Calculated properties

Within r2SCAN, the (001) face of orthorhombic BaZnCl₄ in Pbcn (6.8 Å thick film) is found to have an IP of 8.1 eV.
The (010) face of double perovskite Sr₂ScNbO₆ in P2₁/c (8.5 Å thick film) was studied in r2SCAN+rVV10, where its IP equals 6.1 eV.